Calculated properties

We ran r²SCAN+rVV10 on Bi substituting for Te (site 3 of 8) in W2MoVTe8 (P3m1) (1 in 24) and found that its calculated gap between filled and empty levels is 0.000 eV.